First-principles data

Q: What does transition-state theory on RPBE with r2SCAN+rVV10's prefactor give for one adsorbed Hf atom on an Cu(110) substrate (remark: the same calculation in r2SCAN+rVV10 missed its lab check on barriers; the adatom is metastable, as it's lower once it enters or rearranges the surface; the adatom is partly embedded, or the surface buckles under it)?
A: The hop frequency per pathway in the second easiest direction at 25 °C is 2.8e-22 s⁻¹, the hop frequency per pathway in the second easiest direction at 100 °C is 1.8e-15 s⁻¹, the hop frequency per pathway in the second easiest direction at 250 °C is 1.1e-07 s⁻¹ and the hop frequency per pathway in the second easiest direction at 400 °C is 0.0023 s⁻¹.

Task: estimate the transition-state theory on PBEsol result for one adsorbed Ti atom on an Rh(110) substrate (remark: the same calculation in r2SCAN+rVV10 missed its lab check on barriers; the adatom is metastable, as it's lower once it enters or rearranges the surface).
Answer: hop frequency per pathway in the second easiest direction at 25 °C 1e-09 s⁻¹, hop frequency per pathway in the second easiest direction at 100 °C 1.8e-05 s⁻¹, hop frequency per pathway in the second easiest direction at 250 °C 1.2 s⁻¹ and hop frequency per pathway in the second easiest direction at 400 °C 560 s⁻¹

Task: estimate the transition-state theory on PBEsol result for one adsorbed Nb atom on an Ru(101̄0) substrate (remark: the same calculation in r2SCAN+rVV10 missed its lab check on barriers; the search for paths was incomplete).
Answer: hop frequency per pathway in the second easiest direction at 25 °C 1.8e-09 s⁻¹, hop frequency per pathway in the second easiest direction at 100 °C 2.8e-05 s⁻¹, hop frequency per pathway in the second easiest direction at 250 °C 1.8 s⁻¹ and hop frequency per pathway in the second easiest direction at 400 °C 820 s⁻¹